Stillinger-Weber (force field) gives CdHg2S3 (Imm2) a bulk modulus of 66 GPa.
HSE06 gives Ag3Ga4PdSr2 (P-4m2) a N(E) within ~0.4 eV of EF of 0.427 states/eV per atom.
DSH predicts that the Cd_Al defect in Al2BeN4Si (I-42m) (1 in 16) has a calculated largest eigenvalue gap in the neighborhood of the Fermi level of 3.423 eV, a net spin magnetisation per cell of 1 μB and a maximum atom-resolved spin moment of 0.151 μB.
HSE06 predicts that the Na_Ba defect (12-fold site) in Ba3O9Ti4 (R-3m) (1 in 6) has a net spin magnetisation per cell of 7 μB and a maximum atom-resolved spin moment of 0.735 μB.